Simulation summary

| Crystal | System | Theory | Sr-C internuclear distance to the outgoing ligand in the undissociated reactant [angstrom] | Sr-N internuclear distance to the outgoing ligand in the undissociated reactant [angstrom] | Summed Wiberg-Mayer bond order to the departing ligand | Bader fragment charge of the leaving ligand before dissociation [e] | De to unrelaxed fragments [kJ mol⁻¹] |
|---|---|---|---|---|---|---|---|
| gas-phase reaction Sr(dmp)2 → Sr(dmp) + dmp | dmp: 3-dimethylaminopropyl | PBE0-D3(BJ) | 2.581 | 2.701 | 0.45 | -0.74 | 291 |